Computed values

compound	symmetry	case	method	result
TaHf₂C₃	No. 12	neutral carbon vacancy	r²SCAN with the RPA's correction	RPA-corrected carbon vacancy formation energy 1.43 eV
Cr₂PaB₆	No. 71	-	DFT-r2SCAN	total magnetic moment per atom 0.0 μ_B/atom